First-principles data

the aqueous cleavage of the Si-O bond of Si(OH)3-OH by HO2⁻ (keeping its O-O bond), 3 further explicit waters, etchant at 1 mol/L, associative path; PBE0-D3(BJ)/SMD//B3LYP-D4 (remark: this method missed its lab check); overall free-energy barrier ΔG‡ (25 °C, largest climb from the reactants or any earlier minimum) 62.8 kJ/mol; lg(k/s⁻¹) per bond from Eyring theory at 25 °C and c(etchant) = 1 mol/L 1.8
OH-terminated amorphous SiO$_{2}$ (4.1 OH nm⁻²), reaction [C4H12NSi]* + Ru(acac)2(CO)2 → [C4H12NSi]Ru(acac)2(CO)* + CO (Ru(acac)2(CO)2 = bis(acetylacetonato)dicarbonylruthenium) at a full inhibitor layer of bis(dimethylamino)dimethylsilane (bound by SiMe2(NMe2)2 + H* → SiC4H12N* + C2H7N; 2.1 per nm²), 1.45 nm² slab cell, gas phase at 10 Pa; transition-state theory on rev-vdW-DF2//r2SCAN+rVV10 (remark: not checked against measurements; one patch of a glass that a learned potential made; the slab has a lower form; with estimated vibrations); E$_{a}$(from adsorbed state, 250 °C) in the Arrhenius rate law 2.26 eV; log10(k/s⁻¹) from the adsorbed state at 250 °C -10.8; log10 of the rate constant of the reverse reaction in s⁻¹ at 250 °C 0.7; log10 of the probability of reaction per gas-surface collision at 250 °C -23.4
Ru(0001) (clean surface), reaction Ta(NMe2)5 → Ta(NMe2)4* + NMe2* (Ta(NMe2)5 = pentakis(dimethylamido)tantalum) at a full inhibitor layer of bis(dimethylamino)dimethylsilane (bound by SiMe2(NMe2)2 → SiC6H17N2* + ½ H2; 1.9 per nm²), less one molecule per cell,, supercell area of 1.57 nm²; r2SCAN+rVV10 (remark: an unconfirmed saddle; the inhibitors move aside, over an unknown barrier); q$_{B}$(reacting Ta, TS) from Bader charge analysis 2.25 e; q$_{B}$(reacting N, TS) from Bader charge analysis -1.08 e
unsupported 6-cation-layer (001) slab cleaved from ferroelectric o-ZrO$_{2}$ (Pca21), polar axis along c, under -3% biaxial strain, 1 OH⁻ adsorbed on the positive surface and 1 H⁺ on the negative surface per 25 Å² cell; r2SCAN+rVV10 (remark: not checked against measurements; sensitive to the arrangement of H; the k-mesh can miss a band edge); ionization energy I at the face with positive polarization charge 5.96 eV; IE of the P⁻ face 6.70 eV; depth of the conduction band minimum below the vacuum level of the positive polar face 2.91 eV; E$_{ea}$ (negatively polarised face) 3.65 eV; computed bandgap energy (counting any surface states) 3.0 eV
lone Sn atom on free-standing trigonal-prismatic (1H) monolayer MoS$_{2}$ with two O replacing the stacked S pair of one column, at the energy maximum along the penetration reaction coordinate; r2SCAN+rVV10; perpendicular distance from the mid-plane of the sheet 1.15 Å; net atomic charge of Sn from Bader analysis 1.17 e; Hirshfeld spin moment of Sn 0.00 Bohr magnetons; net magnetic moment (spin) 0 Bohr magnetons; shortest Sn-O distance 1.92 Å; shortest Sn-Mo distance 2.56 Å
H atom transfer from adsorbed CH$_{3}$C to the Al-terminated θ-CuAl$_{2}$(001) surface, leaving CH$_{2}$C*; RPBE//rev-vdW-DF2 (remark: the surface itself rearranges); E$_{a}$ from the adsorbed reactant 1.46 eV
B2 CoAl (No. 221); r2SCAN+rVV10//rev-vdW-DF2 in VASP; E$_{form}$ -0.5 eV/atom; vs expt.: formation enthalpy = -26.4 kcal/mol (CsCl type)
reaction Mo(N(CH3)2)4* → Mo(CH3NCH2)(N(CH3)2)3* + H* on Mo(110) precovered with 4.6 NH per nm², A = 1.75 nm²; harmonic transition-state theory on RPBE//rev-vdW-DF2 (remark: may be too fast, as any rise to the separated fragments isn't counted); log10 of the unblocked reaction probability per gas-surface encounter at 300 °C (no blocking by the layer) -16.3